First-principles data

At the G0W0@ωB97X-D3(BJ)//ωB97X-D3(BJ) level, gaseous Mo(NtBu)2Cl2 (name: bis(tert-butylimido)dichloromolybdenum) (remark: not checked against measurements) shows a BE of occupied level 19 (levels counted from the highest, degeneracies grouped) of 22.7 eV, a BE of occupied level 20 (levels counted from the highest, degeneracies grouped) of 23.3 eV, a BE of occupied level 21 (levels counted from the highest, degeneracies grouped) of 23.9 eV and a BE of occupied level 22 (levels counted from the highest, degeneracies grouped) of 27.1 eV.
According to r²SCAN molecular dynamics, the recoil ejection of MoBr from the surface of Br-modified Mo(110) (3.6 Br nm⁻² added to the bare surface) (collective kick of the MoBr unit (shared ligands in) along the surface normal, outward, 10 Mo–Mo and 2 Br–Mo bonds to the surface, Mo at −2.07 Å relative to the highest atom, 0.84 nm² cell, 0 K, one 9.744 eV trajectory) has a magnetization integrated over the atomic spheres of the MoBr at 16.39 fs of 0.00 Bohr magnetons, a magnetization integrated over the atomic spheres of the MoBr at 34.19 fs of 0.00 Bohr magnetons, a magnetization integrated over the atomic spheres of the MoBr at 53.6 fs of 2.41 Bohr magnetons, a magnetization integrated over the atomic spheres of the MoBr at 75.13 fs of 3.22 Bohr magnetons, a magnetization integrated over the atomic spheres of the MoBr at 99.18 fs of 3.51 Bohr magnetons and a magnetization integrated over the atomic spheres of the MoBr at 130.12 fs of 3.70 Bohr magnetons.
According to PBE0-D3(BJ)//ωB97X-D3(BJ), the gas-phase dissociative ionization e⁻ + CrO2(NMe2)2 → CrO2(NMe2)⁺ + NMe2 + 2 e⁻ (remark: not checked against measurements; the double hybrid and the other functionals disagree) has an Eth (thermochemical, 0 K) of 11.00 eV.
At the DFT (r2SCAN) level, Ag at the Si position in zinc-blende SiGe (ordered compound, not a random alloy, M_tot(q = +1) = 2 μB, M_tot(q = 0) = 1 μB) (remark: the spin is unsure; this method missed its lab check) shows a transition level ε(+/0) measured from the VBM of 0.05 eV and a transition level ε(+/0) measured down from the CBM of 0.72 eV.
According to RPBE on r²SCAN geometries, one impact of a neutral 75 eV Ar atom on bare Cu(111) surface (incident along the surface normal, impact point 0.1 Å from the centre of the widest gap among the topmost atoms, path 1.36 Å from one top Cu and 1.47 Å from another top Cu, substrate at 0 K, snapshot at maximum force on the projectile) (remark: not checked against measurements; one trajectory, not a mean) has a system potential energy measured from that of the unperturbed target and the free projectile of 39.93 eV.
According to RPBE//r²SCAN+rVV10, the etch step *RuF2 + *F → RuF3(g) (the Ru is an adatom, and takes F from the terrace) on (10-10) surface of ruthenium carrying 4.4 F per nm² on the terrace (0.92 nm² surface cell) (remark: not checked against measurements; its electronic state is in doubt; r2SCAN+rVV10's magnetism here may be an artefact; the open-shell product is less sure) has an E_rxn to the isolated products of 3.29 eV and an energy change on desorption of the gaseous product of 3.26 eV.
According to hybrid DFT (HSE06), a Sn–S defect pair (Sn_Si–S_O) in α-quartz SiO2 (space group P3_221) (net spin moment: 0 μB for charge 0, 1 μB for charge -1) (remark: such values missed their lab check) has a Franck–Condon energy EFC in final charge state 0, from the ground-state geometry of initial charge state -1 of 1.83 eV and a Franck–Condon energy EFC in final charge state -1, from the ground-state geometry of initial charge state 0 of 1.70 eV.
At the rev-vdW-DF2 level, the reaction Al(CH3CH(CH2)CH3)F2* → Al(CH3CH(CH2)CH3)F* + F* on Al-terminated Ni2Al3(10-11) (remark: this method puts whole depositions too far uphill) shows a surface reaction energy ΔE, each adsorbate in its own cell of 0.37 eV.
At the DFT (r2SCAN) level, cleavage on the (311) plane of Rh (space group Fm-3m) (cut between atomic planes 1.15 Å apart) (remark: r2SCAN probably overstates the clean faces' magnetism) shows a rigid decohesion energy at an opening of 0.15 Å of 0.159 J m⁻², a rigid decohesion energy at an opening of 0.3 Å of 0.532 J m⁻², a rigid decohesion energy at an opening of 0.45 Å of 1.001 J m⁻², a rigid decohesion energy at an opening of 0.54 Å of 1.298 J m⁻², a rigid decohesion energy at an opening of 0.6 Å of 1.497 J m⁻² and a rigid decohesion energy at an opening of 0.8 Å of 2.142 J m⁻².
According to DFT (r2SCAN), an O atom (bonded to 2 Ga and 1 Zn; 3.66 Å from the defect) at interstitial H (charge +1; as a hydroxyl; nearest metals Ga at 2.4 Å, Ga at 2.5 Å, Zn at 2.8 Å, Zn at 2.8 Å and Ga at 3.0 Å) in amorphous Ga-Zn oxide (Ga:Zn = 1:1) (remark: such values missed their lab check; a learned potential made the glass) has a ¹⁷O quadrupolar coupling constant C_Q of 5.59 MHz and a ηQ of 0.36.
At the DFT (r2SCAN) level, ZnSe (F-43m) with I on 1.56% of the Se sites (3.4×10²⁰ cm⁻³) (periodic array of neutral dopants, at the undoped r2SCAN lattice, no spin-orbit coupling) (remark: the same calculation in HSE06 missed its lab check) shows a shift of the absorption onset to higher energy on filling the rigid bands of the undoped host with as many electrons of 0.953 eV, an optical mass m_opt of the unperturbed host bands filled to the same electron concentration of 0.300 m_0 and an unscreened plasmon energy of the undoped host at matched electron density in the rigid-band approximation (RBA) of 1.26 eV.
At the rev-vdW-DF2 level, an ordered monolayer of the amine C6H7N (R-NH2 → RNH2*, R = phenyl) on pristine Ir(111) (2-molecule cell, 5.24 molecules/nm²) (remark: this kind of calculation missed its lab check; such tilts were far too large; not every molecule is bonded to the surface) shows an average inclination of the tails to the substrate normal of 57.5 °.
According to PBEsol on r²SCAN geometries, vacancy-mediated Rh diffusion in TaN (space group P-62m) (substituting for Ta, as a complex with a vacant Ta site) (remark: not checked against measurements; may not be converged with the cell's size) has an Eb(solute–vacancy), with Eb > 0 for attraction of -0.06 eV.
At the hybrid DFT (HSE06) level, a Ti–Si defect pair (Ti_Si–Si_N) in β-Si3N4 (minimum-energy configuration at every charge state) (remark: the supercell may bias an open shell's anisotropy; not checked against measurements) shows a rate of change of formation energy with (001) in-plane biaxial tensile strain at charge 0 of -322 meV/%, a lowest slope of formation energy vs. tensile strain among defect orientations, uniaxial stress along [100], charge 0 of -120 meV/% and a rate of change of the formation energy with uniaxial-stress tensile strain along [100], q = 0, highest value over orientations of -79 meV/%.
According to HISS + transition-state theory with r²SCAN prefactors, O vacancy in low-density a-InGaZnO4 (density 4.75 g/cm³) (model 5 (168 atoms/cell)) (remark: a learned potential made the glass; not checked against measurements; corrected for the glass's own relaxation) has a lg(D / cm² s⁻¹) at 100 °C, Fermi level at EC, with trapping at charge 0 of -33.6, a lg(D / cm² s⁻¹) at 200 °C, Fermi level at EC, with trapping at charge 0 of -26.6, a lg(D / cm² s⁻¹) at 300 °C, Fermi level at EC, with trapping at charge 0 of -22.1 and a lg(D / cm² s⁻¹) at 400 °C, Fermi level at EC, with trapping at charge 0 of -19.0.
At the r²SCAN molecular dynamics level, one impact of a neutral 50 eV Kr atom on m-HfO2(-111) fluorinated to 18.3 F atoms/nm² (incident along the surface normal, aim point 0.1 Å from the topmost Hf, trajectory 0.54 Å from F (1.8 Å above the top) and 0.10 Å from a top Hf, T = 0 K, depth measured down from the topmost host atom (negative above)) (remark: one trajectory, not a mean) shows a nearest-neighbor distance of the projectile at t = 1.2 fs of 3.32 Å, a nearest-neighbor distance of the projectile at t = 7.3 fs of 2.68 Å, a nearest-neighbor distance of the projectile at t = 13.4 fs of 2.07 Å, a nearest-neighbor distance of the projectile at t = 19.8 fs of 1.63 Å, a nearest-neighbor distance of the projectile at t = 27.6 fs of 1.86 Å and a nearest-neighbor distance of the projectile at t = 36.5 fs of 2.02 Å.
According to PBEsol ΔSCF on HSE06 geometries, a Zr atom (bonded to 6 O at 1.96 to 2.24 Å; 2.5 Å from the defect's centre; 0.7 Å into the amorphous ZrO2 from the interface) at an O vacancy (charge +2; 0.9 Å into the amorphous Al2O3 from the interface) in a stack of all-amorphous ZrO2-on-Al2O3 stack (remark: atoms' shifts narrowly missed their lab check; one small model of the interface; includes a wider rearrangement of the stack; atoms move off their sites) has a Zr 3d chemical shift from the average binding energy in the bulk-like region of the amorphous ZrO2 in the absence of the defect of 0.25 eV, a Zr 3d core-level shift in the initial-state approximation, relative to the average for atoms inside the amorphous ZrO2 in the absence of the defect of 0.12 eV and a core-hole screening part of the zirconium 3d XPS peak shift from the mean position inside the defect-free amorphous ZrO2 layer of 0.13 eV.
According to HSE06 on r²SCAN geometries, an O vacancy holding one H (charge 0; as H on metal; the missing O was bonded to 1 In and 3 Zn; nearest metals Zn at 1.8 Å, Zn at 2.3 Å, Zn at 2.3 Å, In at 3.1 Å and Zn at 3.6 Å) in amorphous In-Ga-Zn oxide (In:Ga:Zn = 2:1:2) (remark: not checked against measurements; a learned potential made the glass; this form is never the stable one in HSE06) has an overall ESR hyperfine broadening from In, Ga and H nuclei (standard deviation σ) of 597.9 mT, a second-moment width √M2 of the full In, Ga and H ESR hyperfine envelope omitting the nucleus with the largest share of M2 of 8.6 mT and a participation ratio (PR) of the spin density as a fraction of a roughly 160-atom cell of 0.029.
According to HSE06 on r²SCAN+rVV10 geometries, tetragonal P42/nmc HfO2 with Al and Nb substituting 6.25% and 6.25% of the cations, respectively (film constrained in plane to the (001) net of the polar phase, biaxially strained by +2%, own lowest-energy orientation, alloy modeled by one Hf28Al2Nb2O64 SQS) (remark: the same calculation in r2SCAN+rVV10 missed its lab check; the tetragonal cell is distorted, and is tetragonal only on average) has an energy relative to the monoclinic film of 89.7 meV per formula unit.
According to hybrid DFT (HSE06), V_O near the orthorhombic HfO2(100)/amorphous Al2O3 interface (interface 1 + 0.8 Å into o-HfO2, 1 aluminum + 2 hafnium neighbours) (remark: one site in one model; this method missed its lab check) has a (+1/0) charge transition level above the a-Al2O3 VBM of 4.32 eV, an energy from the +1/0 transition level up to the amorphous Al2O3 CBM of 1.12 eV, an ε(0/-1) − E_VBM (orthorhombic HfO2) of 5.50 eV, a (0/-1) transition level below the conduction band minimum of orthorhombic HfO2 of 0.53 eV, a (0/-1) charge transition level above the a-Al2O3 VBM of 5.17 eV and an energy from the 0/-1 transition level up to the amorphous Al2O3 CBM of 0.26 eV.
At the r²SCAN+rVV10 level, GaN(0001), with NH2 on three in four of the top Ga atoms and NH3 on the rest, after replacing 2.9 NH2 per nm² by Br (1.05 nm² cell) (remark: a rebuilt layer, which a real surface needn't reach; the polar slab has an unscreened field) shows an energy of the highest occupied electronic state in the slab's upper half, with the vacuum level at zero of -6.27 eV and a lowest empty level of the top half of the slab, measured from vacuum of -2.96 eV.
At the rev-vdW-DF2 level, a parallel bilayer of GaSe-type AlS on GaS in AbbA AbbA stacking (stacking notation starts at the bottom, capitals mark anions, common in-plane lattice imposed on the layers) (remark: not checked against measurements) shows a sliding energy measured from the AbbA BccB registry of 60.94 meV per unit cell, an interlayer distance between facing atomic planes of 3.728 Å and an electrostatic potential jump from the vacuum below to the vacuum above of 10.9 mV.
At the DFT (r2SCAN) level, ZrO2:Tb (Pca2₁, 6.25% cation-site substitution, 1.56% of O sites vacant for charge balance) (σ = 0, Zr30Tb2O63 SQS (one configuration), homogeneous P reversal through P4_2/nmc) (remark: not checked against measurements) shows a polarization switching barrier of 26.7 meV per formula unit, an energy of the switched state referenced to the as-built state, dopants staying on the same sites of 13.5 meV per formula unit and a Ps = ΔP/2 along the c axis of 46.3 μC cm⁻².
At the DFT (r2SCAN) level, interstitial Ge in OH-containing a-SiO2 at one OH group per six Si (total cell charge +2, mean over cells of the lowest-energy site) (remark: this method missed its lab check; the glass is a bond-switching model) shows a nearest-neighbor distance of Ge of 1.84 Å.
According to ωB97M-V//ωB97X-D3(BJ), the homogeneous gas-phase protolytic reaction between Al(C2H5)2I and HI producing Al(C2H5)I2 and C2H6 has an Eckart tunneling coefficient of the highest-lying transition state at 100 °C of 1.2, an Eckart tunneling coefficient of the highest-lying transition state at 200 °C of 1.1, an Eckart tunneling coefficient of the highest-lying transition state at 300 °C of 1.1 and an Eckart tunneling coefficient of the highest-lying transition state at 400 °C of 1.1.
At the DFT (r2SCAN) level, the C vacancy at the perfect screw dislocation in SiC (space group F-43m) (Burgers vector 1/2⟨110⟩, line along ⟨110⟩, core structure: glide set, reconstructed with a double period, one defect per 12.3 Å of line) (remark: this method missed its lab check in Si; may include the metastable core's own relaxation) shows a defect–dislocation binding energy at EF = EV + 0.28 eV, positive for attraction of 2.34 eV and a defect–dislocation binding energy at EF = EV + 1.72 eV, positive for attraction of 3.47 eV.
According to rev-vdW-DF2, Br loss from NbBr5* to give NbBr4* and Br* on the Si-terminated (10-12) facet of NbSi2 already carrying 13.7 Si adatoms per nm² (surface cell area 1.53 nm²) (remark: this method missed its lab check on clean surfaces' barriers; the surface itself rearranges; the layer has a lower arrangement that the search missed; the barrier may be too high, as the path starts above the reactants' lowest state) has a forward activation barrier from the adsorbed reactant of 0.63 eV.
According to DFT-PBEsol, halite-structure MgO with 4 Sc and 2 vacancies on the Mg sublattice per 16 formula units (zero-stress geometry in C2/m, lowest-energy atomic arrangement found, axes chosen so that apc ≤ bpc ≤ cpc) (remark: the same calculation in PBEsol on the r2SCAN+rVV10 structure missed its lab check) has a high-frequency dielectric constant along a of 3.67, an ε∞ along b of 3.67 and an optical permittivity ε∞ along c of 3.68.
At the G0W0@ωB97X-D3(BJ)//ωB97X-D3(BJ) level, gaseous SiMe3(OPh) (name: trimethyl(phenoxy)silane) shows a BE of occupied level 7 (levels counted from the highest, degeneracies grouped) of 12.7 eV, a BE of occupied level 8 (levels counted from the highest, degeneracies grouped) of 13.7 eV, a BE of occupied level 9 (levels counted from the highest, degeneracies grouped) of 13.9 eV, a BE of occupied level 10 (levels counted from the highest, degeneracies grouped) of 14.4 eV, a BE of occupied level 11 (levels counted from the highest, degeneracies grouped) of 14.6 eV and a BE of occupied level 12 (levels counted from the highest, degeneracies grouped) of 14.8 eV.
At the rev-vdW-DF2 level, the surface reaction SiF3CH3* → SiF2CH3* + F* over ZrSi2(021), Si-terminated, axes c < a < b (remark: not checked against measurements) shows a surface reaction energy ΔE, each adsorbate in its own cell of -0.69 eV.
At the ωB97M-V//ωB97X-D3(BJ) level, the gas-phase dissociation LaH(OEt)2⁺ (rearranged) → LaH(OEt) + OEt⁺ (rearranged) (remark: not checked against measurements) shows a fragmentation energy at 0 K of 4.24 eV.
According to DFT (r2SCAN), interstitial hydrogen close to the interface between pseudomorphic Al0.5Ga0.5N and GaN(0001) (N-face (000-1) GaN/Al0.5Ga0.5N interface 2, 5.1 Å on the GaN side, bonded to 1 N in charge state +1, to 3 Ga in charge state -1) (remark: one site in one model; its depth differs with its charge; the same calculation in HSE06 missed its lab check) has a defect transition level (+1/-1) above EV of GaN of 2.30 eV.